Computed values

monoclinic intermetallic BaCaZn (space group #11) was studied in vdW-DF-C09, where its DOS near E_F (about ±0.4 eV) equals 0.927 states/eV per atom.

Within PET-OMat-S (machine-learned potential), a neutral nitrogen-site vacancy (VN) in cubic sodium nitride Na₃N (space group #221) (32-atom cell, N-rich) is found to have a ΔE_f of -0.4 eV.

Within GGA-PBEsol, Ni substituting for Ir in Ru2IrCo (space group P-6m2) (25% Ni) (remark: doubtful) is found to have a total magnetic moment per cell of 3.276 μ_B.

Within GGA-PBEsol, P substituting for O in hexagonal ZrO (space group P-62m) (1 in 18) is found to have a substitutional energy of 5.2 eV.

Within GGA-PBEsol, a neutral Fe-on-Ba antisite in Ba2FeTaO6 (space group P4/mmm) (30-atom cell, from the pure elements) (remark: not the ground state) is found to have a ΔE_f of 6.0 eV.

SrMg5Pd2 (space group Immm) was studied in WC, where its DOS near E_F (about ±0.2 eV) equals 0.501 states/eV per atom.

Within GGA-PBEsol, trigonal intermetallic Ba₆Pt₂Au (space group #162) is found to have an incompressibility of 14 GPa.

Neutral antisite gallium on the indium sublattice (GaIn) (site 1 of 2) in monoclinic indium gallium arsenide In₂GaAs₃ (space group #4) (24-atom cell) was studied in r²SCAN, where its mean outward displacement of first-shell atoms from the defect site equals -0.124 Å and its greatest distance moved by any host atom equals 0.150 Å.

Within r2SCAN+SOC, molybdenum at the zirconium position (MoZr) in hexagonal zirconium oxide Zr₃O (space group #182) (1 in 18) is found to have a DOS near E_F (about ±0.4 eV) of 0.628 states/eV per atom.

monoclinic Hg₂Mg₂SSe₃ (space group #8) was studied in HSE, where its calculated band gap equals 1.0 eV.

The (10-10) face of rhombohedral magnesium vanadium nitride MgVN₂ (space group #166) (4.2 Å film) was studied in HSE, where its electron work function equals 4.1 eV.

A 2D slab of monoclinic zirconium titanium tin selenide ZrTi₂SnSe₈ (space group #12) (2 layers) was studied in rVV10 (remark: doubtful: the cells may differ in a second way, such as a distortion that only some of them made, so their differences needn't come from the stated change), where its DOS near E_F (about ±0.2 eV) equals 0.193 states/eV per atom.

Cadmium at the silver position (CdAg) in rhombohedral intermetallic AgAl₆ (space group #166) (1 in 4) was studied in PET-OMat-S (machine-learned potential), where its substitutional energy equals 0.4 eV.

Cl substituting for O in Y3ScO (space group R-3m) (1 in 7) was studied in HSE, where its DOS near E_F (about ±0.4 eV) equals 0.980 states/eV per atom.

Within r²SCAN, the (11-20) face of rhombohedral InAsF₆ (space group #148) (15.2 Å film) is found to have an average nearest-neighbor distance of 1.878 Å, a slab thickness between the outermost nuclei of 13.79 Å and a shortest interatomic contact of 1.721 Å.

A neutral sulfur-site vacancy (VS) in monoclinic ordered SrS₀.₂₅Se₀.₇₅ (space group #13) (32-atom cell, from the pure elements) was studied in HSE (remark: doubtful: it includes the strain energy of another functional's geometry), where its ΔE_f equals 5.0 eV.